Calculated properties

Calculations on VF₃ (space group R3̄c, rhombohedral) (transition: either) with HSE06 fit to orders yield a MFA critical temperature from a fit to magnetic orderings calculated with HSE06 of 23 K, a HSE06 Weiss constant from a fit to ordered spin states of 5 K and a spin-wave bandwidth (HSE06, total-energy mapping) of 9 meV.